First-principles data

r²SCAN predicts that Si substituting for Al at the As core of a 90° Shockley partial in aluminum arsenide (AlAs) (F4̄3m) (Burgers vector 1/6⟨112⟩, line along ⟨110⟩, glide plane (111), core structure: glide set, with the double-period reconstruction, one defect per 16.1 Å of line) has a distance from Si to its nearest atom (at the core, charge +1) of 2.35 Å, a Löwdin charge of Si (at the core, charge +1) of 0.42 e, a distance of its best site from the core's centre (charge +1) of 6.5 Å and an excess Voronoi volume of its best site in the clean core (charge +1) of -3.6 %. PBEsol ΔSCF on r²SCAN+rVV10 geometries gives a Si atom (in C6H16NSi; bonded to 2 H and N, and to 2 O of the surface) of the adsorbed product of the step SiH3* → SiH2* + H* (earlier: SiH3(NiPr2) dissociates at its bond to NiPr2) on clean α-Al₂O₃(0001) (adsorbate coverage of 0.73 per nm²) (remark: its lab check passed, but had no case like this; the product may have lower forms) a core-level Si 2p3/2 binding energy (from the vacuum level of the adsorbate-free surface, calibrated to one measured line) of 106.09 eV. PBE0-D3(BJ)/SMD//B3LYP-D4 gives aqueous-phase scission of the tin–oxygen bond in Sn(OH)₃-OSn(OH)₃ (a molecular model for SnO₂) by the HF₂⁻ ion (no extra explicit waters, [etchant] = 1 mol/L, route where the incoming group first coordinates the metal) (remark: this method missed its lab check; the metal has fewer neighbors than in many solids, so may react far more easily than its film; the metal may hold too few waters; with so few waters the barrier may be far off; ωB97M-V's barriers on metals are below measured ones; forms with a further bridge, which can be much lower, were left out) a Gibbs energy barrier at 25 °C (largest rise from the reactants or any minimum reached first) of 44.6 kJ/mol and a log10 of the Eyring rate per bond in s⁻¹ (25 °C, 1 mol/L of etchant) of 5.0. G0W0@ωB97X-D3(BJ)//ωB97X-D3(BJ) gives gaseous In(CF3)2 (name: bis(trifluoromethyl)indium) (remark: not checked against measurements) a binding energy of occupied level 1 (counted from the highest, with levels of like energy grouped) of 8.9 eV, a binding energy of occupied level 2 (counted from the highest, with levels of like energy grouped) of 10.4 eV, a binding energy of occupied level 3 (counted from the highest, with levels of like energy grouped) of 11.1 eV, a binding energy of occupied level 4 (counted from the highest, with levels of like energy grouped) of 13.1 eV, a binding energy of occupied level 5 (counted from the highest, with levels of like energy grouped) of 13.8 eV and a binding energy of occupied level 6 (counted from the highest, with levels of like energy grouped) of 15.0 eV. HSE06 (partly with r²SCAN force constants) + T-matrix gives interstitial Ru in diamond cubic Si (Fd-3m) (neutral, 2 unpaired electrons) (remark: not checked against measurements; leaves out scattering by the defect's spin or reorientation; from a small supercell, whose images affect the defect strongly) a lowest resonant phonon-scattering frequency (sharp or broad, from the scattering phase shifts) of 3.2 THz. r²SCAN on HSE06 geometries predicts that the scandium–zirconium complex (Sc_Al–Zr_Al) in aluminum nitride (AlN) (charge 0, spin 1/2, about C1 symmetry, nucleus: Al with 4 N at 1.84 to 1.91 Å, 5.35 Å from the atom with the most spin) has a quadrupole coupling eQVzz/h of ²⁷Al of 2.99 MHz and a net spin on the atom (in its Voronoi cell) of 0.005 electrons. r²SCAN predicts that an O atom (bonded to 3 In and 1 Zn at 2.10 to 2.24 Å) in amorphous mixed oxide of indium, gallium and zinc in the atomic proportions 3:1:1 (defect-free, melt-quenched sample 5) (remark: such values missed their lab check; a learned potential made the glass) has a quadrupole coupling C_Q of ¹⁷O of -1.86 MHz and a field-gradient asymmetry η of 0.77. rev-vdW-DF2 with spin-orbit coupling predicts that a bilayer of SnSSe (S-Sn-Se from the bottom) on GaSe in AbbA CbA stacking (sites lettered from the bottom, anions in capitals, strained to a common lattice) (remark: not checked against measurements) has a computed band gap of 0.39 eV.